adsorbate-free Pt(111), C atom (in C3NiO3; bonded to O and Ni, and to Pt of the surface; one of 2 alike) of the adsorbed product of the step Ni(CO)4 → Ni(CO)3* + CO*, coverage 0.94 per nm²
functional: RPBE ΔSCF on r2SCAN+rVV10 geometries
remark: its lab check passed, but had no case like this; the program warned about the relaxation's electronic state; the product may have lower forms
binding energy of the C 1s photoemission line (zero at the Fermi level, calibrated using one measured line): 285.82 eV

reaction Ru(acac)2(CO)2* + H* → Ru(acac)(CO)2* + Hacac* on Ru(10-11), Hacac: acetylacetone (enol), acac: acetylacetonate
functional: harmonic transition-state theory on rev-vdW-DF2
remark: this method missed its lab check on barriers; the path may rise further; the barrier may be far too high, as the path may not begin at the reactant's lowest pose; only an estimate, as no saddle converged
log10 k_fwd (s⁻¹ per site, unit coverages) at 200 °C: -4.5
log10 k_fwd (s⁻¹ per site, unit coverages) at 300 °C: -1.2
log10 k_fwd (s⁻¹ per site, unit coverages) at 400 °C: 1.0
log10 of the site-normalized backward rate constant in s⁻¹ at unit coverages, 300 °C: -4.3

aqueous-phase scission of the silicon–oxygen bond in Si(OH)₂F-OSiH₃ (a molecular model for SiO₂) by the HF₂⁻ ion, 4 further explicit waters, etchant at 1 mol/L, an alternative to the lowest path found, associative path
functional: LC-ωPBE-D3(BJ)/SMD//B3LYP-D4
remark: this method missed its lab check
Gibbs free energy barrier at 25 °C (largest rise from the reactants or any preceding minimum): 44.5 kJ/mol

the reaction Ru(dmbd)(CO)3(g) + Al(C2H5)3(g) → RuAl(s) + dmbd(g) + 3 C2H4(g) + 3 CO(g) + 3/2 H2(g), dmbd: 2,3-dimethylbutadiene
functional: rev-vdW-DF2
remark: this method missed its lab check, putting depositions too far uphill
electronic reaction energy ΔEr: 4.26 eV
reaction free energy ΔG(T = 200 °C, pi = 1 bar for each gas): -0.58 eV
reaction free energy ΔG(T = 300 °C, pi = 1 bar for each gas): -1.46 eV
reaction free energy ΔG(T = 400 °C, pi = 1 bar for each gas): -2.33 eV

TiSi₂ in #63, free-standing [001] nanowire (d = 1.51 nm), 45 atoms per repeat, as Ti15Si30
functional: DFT (r2SCAN)
remark: magnetic here, unlike the bulk, perhaps spuriously
mean change in bond length after relaxation, relative to the as-cut structure: -0.4 %
maximum wire width measured from nucleus to nucleus: 14.4 Å

Mo₃Al in #223, yttrium diffusion by exchange with a vacancy, on Mo's site, paired with a vacancy of Mo
functional: DFT (r2SCAN)
remark: not checked against measurements; activation energies built on it missed their lab check
diffusion barrier along [010]: 4.70 eV
upper limit on the migration energy for diffusion in all three dimensions: 4.83 eV
maximum saddle-point energy of the dopant-moving jumps, with the lowest dopant–vacancy pair as zero: 4.70 eV

In₂SSe₂ quintuple layer of α-In₂Se₃ type (Se-In-S-In-Se from the top), relaxed from a polar start, fourfold metal below and sixfold above
functional: HSE06 on r2SCAN+rVV10 geometries
remark: not checked against measurements
out-of-plane 2D polarisation (positive upwards): -13.69 pC/m
ΔV (vacuum above minus vacuum below): -1.547 V

monoclinic ZrO₂, nickel dopant on a zirconium site, net spin 2 μB at charge 0 and 1 μB at charge -1
functional: DFT (r2SCAN)
remark: the same atoms are lower as another defect; the spin is unsure; from an extrapolated curve; such values missed their lab check
relaxation energy in charge state 0, from the equilibrium geometry of charge state -1: 0.84 eV
Huang-Rhys parameter for charge state 0, from the relaxed geometry of charge state -1: 21

cubic BN (F-43m) with a 3.12% S fraction on the N sublattice (2.7×10²¹ cm⁻³), periodic array of neutral dopants, at the undoped r2SCAN lattice, no spin-orbit coupling
functional: DFT (r2SCAN)
remark: the same calculation in HSE06 missed its lab check
computed shift in bandgap energy from the undoped to the doped crystal (host-like band edges): -0.258 eV

4-layer stack of BN in Ab Bc Ab Bc stacking, sites lettered from the bottom, anions in capitals
functional: optB86b-vdW
remark: not checked against measurements; this method probably binds layers somewhat too strongly
per-interface interlayer cohesive energy: 25.34 meV/Å²

gaseous BMe2(NH2), name: aminodimethylborane
functional: G0W0@ωB97X-D3(BJ)//ωB97X-D3(BJ)
electron binding energy of occupied level 1, numbered downward from the highest with degenerate levels taken together: 10.7 eV
electron binding energy of occupied level 2, numbered downward from the highest with degenerate levels taken together: 11.1 eV
electron binding energy of occupied level 3, numbered downward from the highest with degenerate levels taken together: 12.5 eV
electron binding energy of occupied level 4, numbered downward from the highest with degenerate levels taken together: 13.5 eV
electron binding energy of occupied level 5, numbered downward from the highest with degenerate levels taken together: 14.3 eV
electron binding energy of occupied level 6, numbered downward from the highest with degenerate levels taken together: 14.6 eV

MgZn₇Se₈ in #216, manganese interstitial defect, an ordered alloy
functional: DD-RSH-CAM
remark: a lower state may be missing; this method missed its lab check on levels
zero-phonon line (ZPL) for hole capture at q = +1: 2.82 eV
relaxation energy E_rel (hole capture, initial charge +1): 1.00 eV
avg. phonon energy (h⁺ capture at q = +1): 19 meV
lower bound on the electron–phonon coupling strength (Huang–Rhys S) for hole capture at defect charge +1: 53.0
classical barrier for nonradiative hole capture in charge state +1: 0.83 eV
peak photon energy emitted if hole capture by the +1 charge state is radiative: 1.82 eV

wurtzite GaN, defect pair of a manganese dopant on a gallium site and a calcium dopant on a gallium site, net spin 2 μB at charge +1 and 3 μB at charge 0
functional: hybrid DFT (HSE06)
remark: from an extrapolated curve; such barriers missed their lab check, and real ones can be far lower
classical barrier for electron capture at charge state +1 (configuration-coordinate diagram): 0.85 eV

alpha-Al2O3 in R-3c, Cl on O's site next to interstitial O, charge 0, spin 1/2, about C1 symmetry, nucleus: O with 3 Al at 1.84 to 1.95 Å and 1 O at 1.86 Å, part of the defect and with the most spin
functional: hybrid DFT (HSE06)
remark: this charge is never the stable one
¹⁷O hyperfine coupling (Axx + Ayy + Azz)/3: -64.6 MHz
anisotropic ¹⁷O hyperfine coupling constant b (A∥ = a + 2b): -85.5 MHz
eQV_zz/h at the ¹⁷O nucleus: -6.05 MHz
asymmetry of the EFG tensor: 0.51
∫(ρ↑ − ρ↓) dV over the atom's Voronoi cell: 0.482 electrons
s-orbital spin population in the atom's PAW sphere: 0.011 electrons

amorphous InGaO_x (In/Ga = 3/1), In atom (bonded to 6 O; 2.61 Å from the defect) at interstitial H (charge +1; as a hydroxyl; nearest metals Ga at 2.4 Å, In at 2.6 Å, In at 2.7 Å, In at 2.9 Å and In at 3.1 Å)
functional: LAK on r2SCAN geometries
remark: such values missed their lab check, which had only other elements; a learned potential made the glass
¹¹⁵In quadrupolar coupling constant C_Q: 71 MHz

HfO₂ in #29, defect pair of a nitrogen dopant on an oxygen site and a nitrogen dopant on an oxygen site, charge +1, at a 3-fold site of O, C1 symmetry, local vibrational mode: the only one, mainly a stretch of N-N
functional: DFT (r2SCAN)
remark: its lab check passed, but had no case like this
harmonic wavenumber shift Δν for double ¹⁵N-for-¹⁴N substitution of the defect's two nitrogen atoms: -36.4 cm⁻¹

ZB InP, interstitial phosphorus, net spin 0 μB at charge +3 and 1 μB at charge +2
functional: hybrid DFT (HSE06)
remark: one charge is never the lowest (negative U)
total mass-weighted distortion ΔQ (+3/+2): 5.31 amu^½ Å
ΔR_max between charge states +3 and +2: 0.60 Å

gaseous Co(EtCp)F, name: (ethylcyclopentadienyl)fluorocobalt
functional: G0W0@ωB97X-D3(BJ)//ωB97X-D3(BJ)
remark: not checked against measurements
electron binding energy of occupied level 19, numbered downward from the highest with degenerate levels taken together: 13.5 eV
electron binding energy of occupied level 20, numbered downward from the highest with degenerate levels taken together: 13.5 eV
electron binding energy of occupied level 21, numbered downward from the highest with degenerate levels taken together: 13.6 eV
electron binding energy of occupied level 22, numbered downward from the highest with degenerate levels taken together: 13.8 eV
electron binding energy of occupied level 23, numbered downward from the highest with degenerate levels taken together: 14.1 eV
electron binding energy of occupied level 24, numbered downward from the highest with degenerate levels taken together: 14.2 eV

Si–N bond cleavage by H₃PO₄ together with H₃O⁺ in the silicon nitride cluster model Si(NH₂)F₂-NHSiH₃ in aqueous solution, 3 further explicit waters, etchant at 1 mol/L, its parts already together, associative path
functional: PBE0-D3(BJ)/SMD//B3LYP-D4
remark: this method missed its lab check
Gibbs free energy of the reactant complex relative to the separated reactants at 25 °C: 11.5 kJ/mol
ΔG of the first intermediate (adduct) vs. separated reactants at 25 °C: -33.8 kJ/mol
ΔG‡(TS2, H transfer) measured from the separated reactants at 25 °C: -10.1 kJ/mol
Gibbs free energy of the second intermediate (adduct) relative to the separated reactants at 25 °C: -41.9 kJ/mol
free energy of the Si–O bond-forming transition state TS3 relative to the isolated reactants at 25 °C: -17.2 kJ/mol
Gibbs energy of the third reaction intermediate (adduct) minus the summed Gibbs energies of the individual reactants at 25 °C: -71.2 kJ/mol

H-containing B_Si complex near the SiO₂/Si(001) interface (model no. 2), 0.6 Å into the amorphous SiO2 from interface 1
functional: DFT (r2SCAN)
remark: one site in one model; not checked against measurements
passivation energy relative to H₂ molecules (negative if exothermic) with the Fermi level at Si midgap: -0.76 eV

Pd in place of one Si atom 2.3 Å below the Mo/Si-terminated tetragonal MoSi2(110) surface
functional: rev-vdW-DF2
remark: this method missed its lab check on pure metals
energy to replace one silicon atom with palladium using the elemental solids as reservoirs: 2.07 eV
segregation energy ΔE_seg referenced to a like site 4.5 Å beneath the surface (negative values favour this site): -0.18 eV

ZrC in Fm-3m, Ge on Zr's site, rich limits set by the pure elements or spontaneous vacancies, ignoring other compounds
functional: optB86b-vdW on r2SCAN geometries
remark: not checked against measurements
solution energy of Ge under Zr-rich conditions, relative to bulk Ge: 5.79 eV
solution energy of Ge under C-rich conditions, relative to bulk Ge: 4.60 eV

gas-phase electron-impact dissociative ionization SnCl₃(OSiH₃) + e⁻ → Cl⁺ + SnCl₂(OSiH₃) + 2e⁻
functional: CCSD(T)//ωB97X-D3(BJ)
remark: not checked against measurements
Eth (thermochemical, 0 K): 16.54 eV

clean Ge(001)-(2×1) surface, reaction SiHCl3(g) → SiCl3* + H* (dissociative adsorption; SiCl3 goes to the Sn atom and H to the Ge atom) at the two atoms of one dimer (bare Ge and bare Sn), 2.56 nm² cell
functional: transition-state theory on RPBE//r2SCAN+rVV10
remark: r2SCAN+rVV10 missed its lab check on barriers
decadic logarithm of the rate per available site in 1/s, from the gas phase over the barrier, at 1 Torr and 300 °C: -8.3
decadic logarithm of the rate per available site in 1/s, from the gas phase over the barrier, at 1 Torr and 400 °C: -6.9
decadic logarithm of the rate per available site in 1/s, from the gas phase over the barrier, at 1 Torr and 500 °C: -5.8